At the PBEsol on HSE06 geometries level, Si on C's site next to interstitial O in 4H-SiC (space group P63mc) (4H polytype, charge -1, spin 1/2, on the hexagonal site of C, about Cs symmetry, nucleus: C with 4 Si at 1.86 to 1.91 Å, 4.25 Å from the atom with the most spin) (remark: this charge is never the stable one) shows an isotropic ¹³C hyperfine coupling constant of 19.5 MHz, a ¹³C anisotropic hyperfine parameter b (A∥ = a + 2b) of 1.75 MHz and a N↑ − N↓ in the atom's Voronoi cell of 0.019 electrons.
According to DD-PBE0 on HSE06 geometries, a Be–Mg defect pair (Be_C–Mg_C) in cubic diamond (C) (charge -1, spin 1/2, about Cs symmetry, nucleus: C with 3 C at 1.49 to 1.50 Å and 1 Mg at 2.01 Å, with the most spin) has an isotropic ¹³C hyperfine coupling constant of 114 MHz, a ¹³C anisotropic hyperfine parameter b (A∥ = a + 2b) of 53.3 MHz and a N↑ − N↓ in the atom's Voronoi cell of 0.453 electrons.